Simulation summary

NH2/NH-terminated β-Si3N4(0001) with 6.0 NH2 nm⁻² and 6.0 NH nm⁻², surface Si atom (bonded to 3 N, and to O of the adsorbate; 1.5 Å below the adsorbate-free surface's top heavy atom) beside reacted O3 (split into O2 (on Si) and H2NO (with NH2 from the slab, with no bond to the surface)), adsorbed at an areal density of 0.67/nm² | r2SCAN+rVV10 (remark: other products may be lower) | shortest Si–N bond length: 1.70 Å | longest Si–N bond: 1.72 Å | bond length between surface Si and adsorbate O: 1.72 Å